Simulation summary

MnP-type palladium monosilicide (Pnma), (001) in-plane biaxial strain of -3%, no out-of-plane cell relaxation
functional: PET-OMAD-S (machine-learned potential)
strain-induced change in total energy: 30.34 meV/atom
average of the two in-plane principal stresses (tension taken as positive): -12.00 GPa

RbIF (I4/mmm)
functional: HSE
a-axis length: 4.228 Å
lattice constant c: 21.00 Å
mass density: 4.094 g/cc
mean NN distance: 2.667 Å
mean separation ⟨d⟩ between iodine and its 2 closest neighbors: 2.673 Å

orthorhombic Pd₃O₄ (Cmmm)
functional: r2SCAN+rVV10
V/N: 12 Å3/atom

Ba2VSbO6 (Fm-3m)
functional: r²SCAN
V/N: 13 Å3/atom